Formula & Case & Functional & Remark & (0/-) charge transition level below the CBM [eV] & (0/-) charge transition level above the VBM [eV] \\
\hline
nitrogen substituting for oxygen in amorphous InGaZnO$_4$ & at an O site originally bonded to Ga at 1.89 Å, Zn at 1.95 Å, In at 2.12 Å & DD-PBE0 & a learned potential made the glass; not checked against measurements, and a related check on crystals missed; a single hole may be bound too weakly; one site in one model & 1.29 & 2.06 \\